Relaxed structures from a DFT study of these cases:
- an N vacancy with added 2 H near the interface of Si3N4 on the polar faces of GaN
- an N vacancy near the interface of Si3N4 on the polar faces of GaN

They can include metastable forms and reference structures, such as a clean host or a free molecule. Learned potentials proposed many of the starting structures, and made any amorphous part.

A periodic cell (Ga75H21N146Si50), relaxed in r2SCAN:
292
Lattice="11.4786 0 0 -0.4415 11.4701 0 -0.2932 -0.2245 23.9293" pbc="T T T"
H 7.17 10.307 0.054
N 10.153 1.223 0.454
N 0.026 6.622 0.541
N 9.179 4.397 0.701
N 6.984 1.958 0.812
N 6.112 4.989 0.761
N 2.152 8.856 0.847
N 10.525 9.629 0.796
N 4.289 11.097 0.812
N 1.667 0.419 0.861
N 3.817 2.683 0.878
N 0.75 3.56 0.853
N 3.033 5.781 0.913
N 8.29 7.35 0.932
N 5.249 8.076 0.908
N 7.4 10.405 1.033
Ga 8.723 2.5 1.264
Ga 10.119 7.831 1.345
Ga 9.218 10.965 1.324
Ga 0.395 1.676 1.371
Ga 5.666 3.179 1.389
Ga 10.943 4.87 1.426
Ga 7.815 5.552 1.447
Ga 4.743 6.249 1.41
Ga 1.766 7.033 1.383
Ga 0.824 10.174 1.401
Ga 6.513 0.279 1.48
Ga 3.349 0.903 1.472
Ga 2.582 4.074 1.469
Ga 3.902 9.334 1.505
Ga 6.983 8.608 1.569
N 0.338 1.743 3.349
N 8.781 2.506 3.28
N 10.952 4.836 3.347
N 10.088 7.847 3.312
N 9.203 10.94 3.305
N 6.515 0.201 3.425
N 3.453 0.944 3.427
N 5.64 3.262 3.37
N 2.553 4.003 3.42
N 7.859 5.551 3.378
N 4.801 6.321 3.393
N 1.671 7.098 3.369
N 3.893 9.366 3.425
N 0.795 10.124 3.376
N 6.986 8.615 3.474
Ga 1.662 0.452 3.995
Ga 10.074 1.239 3.996
Ga 6.994 2.005 3.963
Ga 3.887 2.736 4.026
Ga 0.788 3.513 4
Ga 9.193 4.273 3.98
Ga 6.086 5.031 4.015
Ga 3.009 5.81 3.974
Ga -0.072 6.606 4.02
Ga 8.334 7.333 4.013
Ga 2.104 8.867 4.029
Ga 10.511 9.646 3.979
Ga 7.44 10.429 4.012
Ga 5.212 8.083 4.061
Ga 4.323 11.159 4.066
N 6.989 1.996 5.938
N 9.195 4.283 5.936
N 3.002 5.815 5.949
N 10.507 9.654 5.942
N 1.665 0.464 5.971
N 10.072 1.231 5.963
N 3.884 2.75 5.983
N 0.787 3.519 5.959
N 6.097 5.04 5.964
N -0.088 6.591 5.968
N 8.325 7.352 5.959
N 5.208 8.106 5.999
N 2.11 8.886 5.979
N 7.436 10.423 5.966
N 4.324 11.168 6.011
Ga 6.541 0.218 6.599
Ga 3.425 0.975 6.62
Ga 0.358 1.74 6.622
Ga 8.743 2.502 6.585
Ga 5.654 3.253 6.588
Ga 2.557 4.032 6.591
Ga 10.958 4.798 6.588
Ga 7.865 5.562 6.559
Ga 4.765 6.309 6.592
Ga 1.691 7.094 6.587
Ga 10.082 7.885 6.602
Ga 6.988 8.633 6.574
Ga 3.874 9.381 6.613
Ga 0.787 10.159 6.622
Ga 9.196 10.919 6.612
N 8.737 2.512 8.543
N 5.645 3.25 8.545
N 10.968 4.807 8.543
N 7.861 5.582 8.499
N 4.769 6.307 8.546
N 1.692 7.105 8.532
N 6.982 8.643 8.521
N 6.526 0.209 8.565
N 3.422 0.98 8.58
N 0.365 1.74 8.596
N 2.553 4.032 8.554
N 10.087 7.917 8.555
N 3.869 9.375 8.555
N 0.794 10.161 8.597
N 9.194 10.922 8.576
Ga 9.182 4.317 9.125
Ga 6.11 5.032 9.142
Ga -0.076 6.616 9.138
Ga 8.315 7.369 9.123
Ga 5.218 8.107 9.125
Ga 10.064 1.242 9.191
Ga 6.971 1.993 9.186
Ga 3.873 2.765 9.206
Ga 0.806 3.528 9.226
Ga 2.988 5.817 9.176
Ga 2.112 8.872 9.218
Ga 7.422 10.414 9.186
Ga 4.296 11.159 9.176
Ga 1.683 0.456 9.278
Ga 10.524 9.691 9.283
N 8.327 7.395 11.043
N 10.039 1.261 11.133
N 9.17 4.362 11.051
N 6.121 5.007 11.097
N 2.981 5.826 11.121
N -0.08 6.653 11.063
N 5.234 8.089 11.063
N 4.254 11.119 11.117
N 6.968 1.981 11.162
N 3.868 2.777 11.167
N 0.792 3.545 11.223
N 2.125 8.847 11.181
N 7.406 10.419 11.16
N 1.689 0.444 11.263
N 10.532 9.756 11.323
Ga 10.932 4.886 11.648
Ga 4.778 6.296 11.639
Ga 6.45 0.177 11.721
Ga 8.752 2.586 11.691
Ga 7.847 5.643 11.719
Ga 10.073 7.912 11.744
Ga 6.988 8.612 11.701
Ga 3.909 9.308 11.74
Ga 0.325 1.73 11.844
Ga 5.641 3.242 11.751
Ga 1.655 7.064 11.816
Ga 3.457 0.984 11.865
Ga 2.562 4.074 11.874
Ga 9.108 11.017 11.858
Ga 0.907 10.119 12.001
H 3.691 1.126 13.439
H 0.182 1.561 13.384
N 8.937 2.97 13.543
N 4.993 6.18 13.526
N 6.082 0.028 13.566
N 10.765 5.215 13.586
N 8.054 5.794 13.644
N 9.986 7.831 13.648
N 6.987 8.325 13.602
N 4.043 8.716 13.746
N 2.868 4.355 13.75
N 1.389 7.121 13.752
N 9.015 0.002 13.924
N 5.539 3.193 13.877
H -0.049 4.543 13.997
N 1.551 9.805 13.96
H 6.503 3.487 14.082
Si 9.127 4.589 14.087
H 4.228 9.66 14.119
Si 4.467 4.759 14.242
Si 8.39 7.435 14.167
Si 5.487 7.662 14.177
Si -0.233 6.839 14.28
H 0.404 2.692 14.436
Si 2.371 8.333 14.484
H 9.31 10.968 14.468
Si 5.644 1.381 14.591
Si 6.954 11.188 14.622
Si 8.841 1.725 14.692
N 0.514 3.42 15.15
Si 2.122 3.953 15.231
Si 0.866 10.575 15.247
N 7.273 1.397 15.277
N 1.495 0.786 15.461
N 3.311 2.755 15.743
N 10.643 10.633 15.68
N 9.178 4.33 15.756
N 10.089 1.835 15.893
N 4.569 4.975 15.946
N 5.687 7.676 15.892
N 8.462 7.852 15.887
N 4.686 0.574 15.956
N -0.397 6.766 16.035
N 6.592 10.205 15.953
Si 2.991 1.191 16.215
Si 10.582 3.458 16.191
N 2.792 8.009 16.18
Si -0.122 0.798 16.258
H 8.995 5.106 16.378
N 1.928 5.185 16.493
Si 7.033 8.6 16.454
Si 4.564 3.429 16.645
Si 9.8 7.561 16.937
Si 4.372 7.939 16.894
N 1.263 10.005 16.89
Si 5.255 10.889 16.926
Si 3.443 5.429 17.2
Si 0.468 5.731 17.198
H 6.762 2.553 17.267
Si -0.386 10.193 17.301
N 5.864 2.923 17.541
N 4.218 9.602 17.495
N 11.055 4.181 17.638
Si 2.493 9.162 17.609
N 2.496 1.342 17.834
H 6.909 6.02 17.858
N -0.137 0.327 17.993
N 10.293 8.912 17.959
N 9.437 6.416 18.148
N 4.097 6.695 18.106
N 6.76 0.109 18.219
H 1.785 0.697 18.156
N 3.698 3.927 18.165
N 7.06 8.774 18.168
N 0.634 6.758 18.601
Si 2.793 2.605 18.895
Si 7.97 5.959 18.878
Si 7.367 10.348 18.911
N 9.649 2.202 19.13
Si 5.26 3.39 19.142
Si 10.079 3.874 19.102
H 8.639 2.187 19.311
Si 10.376 0.688 19.42
Si 10.623 6.483 19.433
N 2.16 8.842 19.357
Si 5.942 0.989 19.47
N 8.439 4.457 19.511
N 8.989 10.676 19.503
N 4.248 2.075 19.729
Si 6.539 8.121 19.749
Si 10.141 9.287 19.668
Si 4.347 6.239 19.828
N 5.587 4.871 19.942
Si 1.653 7.25 19.948
N 6.672 2.433 19.983
N 1.576 2.995 20.037
N -0.418 4.929 20.081
N 2.634 5.837 20.246
N 4.574 11.191 20.166
N 7.536 6.881 20.287
N 4.934 7.867 20.317
N 9.95 7.764 20.361
N 6.687 9.725 20.369
N 2.251 0.337 20.508
Si 7.126 3.979 20.554
N 0.026 9.906 20.584
Si 1.779 10.058 20.618
Si 1.266 4.625 20.652
Si 3.876 0.775 20.83
Si 4.762 9.581 20.963
N 11.033 0.922 21.133
Si 1.191 1.564 21.099
H -0.344 10.711 21.111
Si 8.732 7.361 21.505
H 0.226 8.199 21.534
N 0.751 7.325 21.561
N 3.115 9.777 21.796
Si 7.287 10.06 21.97
N 8.37 0.275 22.163
N 7.334 4.187 22.238
N 0.828 4.796 22.344
N 9.562 5.98 22.356
N 8.255 8.733 22.366
N 4.124 0.957 22.491
Si 9.827 1.247 22.522
N 10.127 3.015 22.528
N 4.37 3.712 22.469
H 5.553 6.056 22.484
N 5.544 10.062 22.499
H 7.61 0.779 22.643
N 1.663 2.242 22.59
Si -0.137 6.194 22.653
Si 8.956 4.359 22.856
Si 5.659 4.632 22.913
Si 4.048 10.822 23.003
Si 3.473 2.468 23.057
Si 0.395 3.322 23.059
H 10.157 9.389 23.704
H 4.998 7.909 23.818
H 1.928 8.638 23.755
H 7.933 7.287 23.852
